DFT results

Hf2SrPbO6 in P4mm / DFT-LDA (remark: doubtful: it includes the strain energy of another functional's geometry) / formation energy per atom: -3.3 eV atom⁻¹
SrBi2O6 in P-31m, +1.5% uniaxial strain along [0001] / GGA-PBEsol / lowest optical phonon frequency at Γ (imaginary shown as negative): 81.18 cm-1 / mean clamped-ion dielectric constant: 4.420 / static refractive index n(0) averaged over directions: 2.102
NiV2 in Fm-3m / MEAM (force field) / volume: 16 Å³/atom
mullite-type Al4Bi2O9, +1% biaxial strain in the (001) plane / PET-MAD-S 1.6 (machine-learned potential) / strain-induced change in total energy: 1.743 meV/atom / ⟨σ∥⟩ (tension positive): 2.329 GPa
AlBiLa2O6 in P4/mmm / MACE-MPA-0 (machine-learned potential) (remark: without LO-TO splitting) / highest-frequency Γ mode without LO–TO splitting: 761 cm-1
TiZrBa2O6 in Pmm2, +1% biaxial strain in the (010) plane, other dimensions held / GGA-PBE / electron effective mass: 0.77 m0
MoZrK2Se6 in P4/mmm, at 6 GPa / GGA-PBEsol / electronic DOS in a window of about ±0.2 eV centered on the Fermi energy: 0.667 states/eV per atom
InBAlN3 in P3m1 / GGA-PBEsol / density ρ: 5.137 g/cc / average nearest-neighbor distance: 1.783 Å / lattice parameter a: 3.080 Å / c-axis length: 15.31 Å / mean B-site bond distance (CN = 4): 1.763 Å
NiPtCoMn in Pmmm / PET-OMat-S (machine-learned potential) / lowest optical phonon frequency at Γ (imaginary shown as negative): 143.2 cm-1
PtZrS4 in P2/c / HSE06@PBE / theoretical Eg^dir: 1.586 eV
HgCd6PbSe8 in Pm, +1.5% biaxial strain in the (001) plane / HSE06@PBE / theoretical Eg: 0.7 eV
Cu2O in R-3m, +2.4% uniaxial strain along [1-100], other dimensions held / GGA-PBEsol / average nearest-neighbor distance: 1.853 Å / shortest center-to-vertex distance in the O coordination polyhedron: 1.849 Å / distance from oxygen to the furthest atom in its first coordination sphere: 1.870 Å